{"formula": "Zn₄Cd₃Se₇", "sg": "R3m, #160", "case": "(0001)-plane biaxial strain: -2%", "xc": "MACE-MPA-0+D3(BJ) (machine-learned potential)", "strain energy Es [meV per atom]": 6.237, "average of the two in-plane principal stresses (tension taken as positive) [GPa]": -2.030}
{"formula": "BaCa2SeO6", "sg": "R-3", "case": "-1% biaxial strain in the (0001) plane", "xc": "r²SCAN", "strain energy Es [meV per atom]": 2.223, "average of the two in-plane principal stresses (tension taken as positive) [GPa]": -2.538}